First-principles data

Calculations on the (100) surface of Y3Te2Se (I4/mmm) (8.4 Å film) with HSE06 yield a N(E) within ~0.2 eV of E_F of 0.550 states/eV per atom.

Calculations on an orthorhombic Hg4ZnSe2Te3(100) slab (Imm2, no. 44) (8.9 Å thick film) with r²SCAN yield a calculated direct gap E_g,dir of 0.775 eV.

With HSE06, we obtain for a monoclinic In2Ga2STe5(010) slab (Cm, no. 8) (6.2 Å thick film) (remark: doubtful: the cells may differ in a second way, such as a distortion that only some of them made, so their differences needn't come from the stated change) a calculated direct gap E_g,dir of 1.959 eV.

Calculations on Hf-site Zr (ZrHf) in monoclinic hafnium triselenide (HfSe3) (P21/m, no. 11) (1 out of 8) with rVV10 yield a N(E) within ~0.4 eV of E_F of 0.137 states/eV per atom.

Calculations on tetragonal Ba2SrCa (P4mm, no. 99) with BEEF-vdW yield a N(E) within ~0.4 eV of E_F of 1.420 states/eV per atom.

With PBEsol, we obtain for a tetragonal CaCoNiGe2(100) slab (I-4m2, no. 119) (4.0 Å thick film) a γ_surf of 1.40 J m-2.

Calculations on Ni-site Al (AlNi) (site 1 of 5) in rhombohedral Fe3Ni5 (R3m, no. 160) (20% Al doping) with PBEsol yield a N(E) within ~0.4 eV of E_F of 1.273 states/eV per atom, a spin polarisation in the vicinity of the Fermi level of -37.94 %, a total spin moment m_s of the cell of 7.935 Bohr magnetons and a maximum spin magnetic moment on a single atom of 2.383 Bohr magnetons.

With PET-OMat-S (machine-learned potential), we obtain for a hexagonal Mg3ZnAl3Ge2(10-10) slab (P-62m, no. 189) (11.7 Å thick film) a γ_surf of 0.70 J m-2.

Calculations on Al-site Ge (GeAl) in monoclinic Y3Zn9Al2 (C2/m, no. 12) (1 out of 4) with r²SCAN yield a lattice constant a of 13.16 Å, a b-axis lattice constant of 9.475 Å, a c of 4.208 Å, a ⟨d⟩ from the doped site to its 8 NNs of 2.765 Å and a lattice volume change on a per-atom basis of 0.248 %.

Calculations on monoclinic SrCoTeO5 (C2/c, no. 15) with HISS yield a net spin moment of 0.38 μ_B/atom.

With r2SCAN+D3(BJ), we obtain for tetragonal V2S (P4/nmm, no. 129) a lattice constant a of 3.063 Å, a c of 8.836 Å, a theoretical density of 5.367 g/cm³, a mean nearest-neighbour distance of 2.396 Å and an average spacing between adjacent layers of 8.836 Å.

Calculations on tetragonal TaWMoSi6 (I4mm, no. 107) with r2SCAN+SOC yield a N(E) within ~0.4 eV of E_F of 0.192 states/eV per atom.

With WC, we obtain for an orthorhombic HfPtGe(001) slab (Pnma, no. 62) (7.6 Å thick film) an electron work function of 3.45 eV.

Calculations on the (100) surface of Ta5Mo4 (I4/mmm) (14.5 Å film) with r²SCAN yield a mean nearest-neighbour distance of 2.710 Å, a film thickness measured between the outermost atomic centers of 13.01 Å and a shortest interatomic distance of 2.564 Å.

With PBEsol+DMFT, we obtain for cubic Mn8N (Fm-3m, no. 225) a max. long-lived d moment (PM state) of 3.651 Bohr magnetons and a highest instantaneous on-site magnetic moment of the d electrons of 3.785 Bohr magnetons.

With r²SCAN, we obtain for tetragonal Zn3SnSe4 (I-42m, no. 121) (remark: doubtful: the cell is unstable against strain in DFT) an elastic stiffness coefficient c11 of 69.87 GPa, an elastic stiffness coefficient c12 of 48.03 GPa, an elastic stiffness coefficient c13 of 47.51 GPa, an elastic stiffness coefficient c33 of 62.74 GPa and an elastic stiffness coefficient c44 of -31.77 GPa.